Simulation summary

* trimanganese carbide (space group Cmcm), pressurized to 6 GPa: MACE-MPA-0 (machine-learned potential) volume 8.9 Å³ per atom
* Sc2Se2Te, two-dimensional (2D) nanosheet, under an in-plane biaxial strain of +0.75%: HSE03 calculated smallest direct gap 1.819 eV
* HfZrN2 (space group P4/mmm): PBEsol elastic constant C13 114.8 GPa, elastic constant C33 621.0 GPa, elastic constant C44 122.6 GPa, Poisson's ratio (Hill average) 0.253, longitudinal speed of sound in a polycrystal 6.852 km/s, transverse speed of sound in a polycrystal 3.939 km/s
* Co2Au3In3 (space group P3m1), +3% uniaxial strain along [0001]: rVV10 (remark: doubtful) energy relative to the unstrained cell 0.784 meV/atom
* AlIn2P2As (space group P3m1), pressurized to 1 GPa: PBE (remark: doubtful) mean electronic relative permittivity 10.85, long-wavelength refractive index (mean over directions) 3.293
* bismuth-IV: PBE density of states within about 0.2 eV of the Fermi level 0.557 states/eV per atom, energy relative to the R-3m structure 75.80 meV/atom
* SnGe (space group F-43m): GFN1-xTB (tight binding) energy relative to the I-4m2 structure 130.6 meV/atom
* W2S3Te (space group Pmn2_1): r2SCAN+D3(BJ) energy of formation -0.74 eV per atom